First-principles data

[BLYP] Ni4Au3In3 in P2/m: mean atomic volume = 18 Å^3/atom
[OFR2] MgK2SnS4 in P-42m: computed VBM–CBM gap = 1.5 eV
[r2SCAN-L] MnNiGa in P63/mmc: computed VBM–CBM gap = 0.0 eV
[DFT (LDA)] MnFeGe2 in P4/mmm, -2.25% biaxial strain in the (100) plane, other dimensions held: computed VBM–CBM gap = 0.0 eV
[DFT (r2SCAN)] SiSn in P63mc: incompressibility = 64 GPa
[MVS] TaGe in Immm: computed VBM–CBM gap = 0.0 eV
[r2SCAN+rVV10] Cd2SeTe in Pmmn: ΔEf = -0.5 eV atom⁻¹
[DFT (PBEsol)] Cs4MoS4 in P-43m, on the lattice of Rb4MoS4: average nearest-neighbor distance = 2.781 Å, average Cs-site bond length (7 nearest neighbors) = 3.425 Å
[DFT (LDA)] TiTe3 in P4/mmm (remark: doubtful): Fermi velocity averaged over the Fermi surface = 3.830 10⁵ m/s
[DFT (r2SCAN)] ZnCd5Se3Te3 in Pm: ΔEf = -0.6 eV atom⁻¹
[HISS] Fe6AlGe in P-6m2, spins alternating (0001) planes: computed VBM–CBM gap = 0.0 eV
[DFT (PBEsol)] SrTlO6I in P312: incompressibility = 82 GPa
[AM05] Cr7Pb in I4/mmm (remark: doubtful): magnetization M = 0.2 μB/atom
[PBEsol+DMFT] BaVAs2O8 in C2/m: largest persistent d-electron local moment in the paramagnet = 0.993 μ_B, maximum instantaneous local moment of a d shell = 1.527 μ_B
[hybrid DFT (HSE06)] Hf3TaSiGe in C2: computed VBM–CBM gap = 0.0 eV
[DFT (PBEsol)] rutile SnO2 in P42/mnm, +1.6% uniaxial strain along [110]: strain energy = 2.962 meV atom⁻¹, axial stress under uniaxial loading (tensile positive) = 5.101 GPa
[optB88-vdW] NaSbO3 in Cmcm, +1% uniaxial strain along [010]: me* = 0.46 m_e
[DFT (PBEsol)] TaRuCu4 in F-43m: incompressibility = 226 GPa
[DFT (r2SCAN)] Y2CoNi4Si3 in P-4m2, -2% uniaxial strain along [100]: reflectance at 589 nm = 55.45 %, refractive index at 589 nm = 2.546, extinction coefficient k at 589 nm = 3.207, refractive index at 193 nm = 1.824, extinction coefficient k at 193 nm = 1.756
[DFT (PBEsol)] Pt4In3Tl in Fmmm: Debye characteristic temperature from elastic data = 96.89 K
[DFT (r2SCAN)] Ti3Ga4 in Immm, on the lattice of Zr3Ga4: mean density of states in a window of roughly ±0.2 eV centred on EF = 0.646 states/eV per atom
[DFT (PBEsol)] Ta5Nb3 in P4/mmm, +0.75% biaxial strain in the (001) plane: mean density of states in a window of roughly ±0.2 eV centred on EF = 1.449 states/eV per atom, ⟨σ∥⟩ (tension positive) = 2.048 GPa
[PET-OMAD-S (machine-learned potential)] Ca2HfS4 in Pbam (remark: without LO-TO splitting): highest-frequency Γ mode without LO–TO splitting = 335 cm⁻¹
[GW (G0W0@r2SCAN)] Al2BAs3 in Imm2: computed VBM–CBM gap = 1.5 eV